| compound | space group | case | functional | remark | result |
|---|---|---|---|---|---|
| InMg₂BiO₆ | R3 | - | r2SCAN | - | spontaneous polarisation 78.4 μC/cm2; upper bound on the polarization switching barrier 124 meV atom⁻¹; upper limit on the depth of the polar energy well 64.0 meV atom⁻¹; upper limit on the intrinsic ferroelectric switching field Esw 79.3 MV/cm; total-energy difference E(nonpolar reference) − E(polar) 64.0 meV atom⁻¹ |
| FeCdTlF₆ | P-31c | - | r²SCAN+U | - | theoretical minimum direct energy gap 3.06 eV; theoretical Eg^SOC 3.01 eV |
| AuRhS2 | R-3m | at 300 K | r2SCAN | - | a-axis phonon thermal conductivity κph 28 W m-1 K-1; κ_lat (b axis) 28 W m-1 K-1; c-axis lattice thermal conductivity 29 W m-1 K-1 |
| Sc3Mg3PdPt2 | P-62m | - | PBEsol + SOC | - | intraband plasma frequency Ωp 2.8 eV; square root of the mean-square Fermi velocity 0.24 ×10⁶ m/s; Allen–Dynes logarithmically averaged phonon energy 7.8 meV; Allen–Dynes root-mean-square phonon frequency ω2 14 meV; electron-phonon coupling constant λ times mean square phonon energy 150 meV²; energy below which phonons contribute 50% of the EPC constant λ 9.4 meV |
| zeolite Li-ABW (LiAlSiO₄·H₂O) | - | - | r2SCAN | - | single-axis rms displacement u_rms (Li, 298 K) 0.115 Å; single-axis rms displacement u_rms (Al, 298 K) 0.074 Å; single-axis rms displacement u_rms (H, 298 K) 0.257 Å; single-axis rms displacement u_rms (Si, 298 K) 0.073 Å; single-axis rms displacement u_rms (O, 298 K) 0.113 Å |
| delafossite CuFeO2 | R-3m | at 600 K | r²SCAN+U | - | upper cut-off frequency enclosing 50% of the integrated spectral thermal conductivity κ(ω) for 100 nm grains 121 cm⁻¹; upper cut-off frequency enclosing 90% of the integrated spectral thermal conductivity κ(ω) for 100 nm grains 274 cm⁻¹ |
| Cu₂Bi₂O₂SeS | P4mm | - | r2SCAN | signs depend on the cell's orientation | purely electronic Pockels coefficient r33 0.19 pm/V; purely electronic Pockels coefficient r13 -0.03 pm/V; purely electronic Pockels coefficient r51 -0.03 pm/V |
| Ca2ScNbO6 | P21/c | electrons | HSE06 + SOC | - | absolute Seebeck coefficient S(T = 300 K) at doping level N = 1e+18 cm⁻³ -511 uV/K; absolute Seebeck coefficient S(T = 300 K) at doping level N = 1e+19 cm⁻³ -319 uV/K; absolute Seebeck coefficient S(T = 300 K) at doping level N = 1e+20 cm⁻³ -176 uV/K; absolute Seebeck coefficient S(T = 300 K) at doping level N = 1e+21 cm⁻³ -102 uV/K |
| CrSi2-type niobium digermanide | - | at T = 300 K | r2SCAN | - | median MFP of heat-carrying phonons 38 nm; median group speed of heat-conducting phonon modes 3.1 km/s; median phonon scattering time for heat-carrying modes 13 ps |
| UCoBa₂O₆ | Fm-3m | - | r²SCAN+U and HSE06 | has imaginary modes | static dielectric constant κ 18 |
| CuTe₂Br | P2₁/c | free carriers (electrons) | HSE06 + SOC | - | absolute Seebeck coefficient S(T = 900 K) at doping level N = 1e+18 cm⁻³ -671 uV/K; absolute Seebeck coefficient S(T = 900 K) at doping level N = 1e+19 cm⁻³ -489 uV/K; absolute Seebeck coefficient S(T = 900 K) at doping level N = 1e+20 cm⁻³ -295 uV/K; absolute Seebeck coefficient S(T = 900 K) at doping level N = 1e+21 cm⁻³ -114 uV/K |
| Mn(SeO3)2 | P21/c | - | r²SCAN+U | - | square root of the a-axis mean-square displacement of Mn at 298 K 0.066 Å; Mn rms displacement from equilibrium along b, ⟨u_b²⟩^(1/2), at 298 K 0.081 Å; square root of the c-axis mean-square displacement (MSD) of Mn at 298 K 0.073 Å; square root of the a-axis mean-square displacement of Se at 298 K 0.078 Å; Se rms displacement from equilibrium along b, ⟨u_b²⟩^(1/2), at 298 K 0.090 Å; square root of the c-axis mean-square displacement (MSD) of Se at 298 K 0.083 Å |